Simulation summary

HSE06+D3 gives La3AlTe6 (Cmc21) a net magnetic moment of 0.00 μB/atom.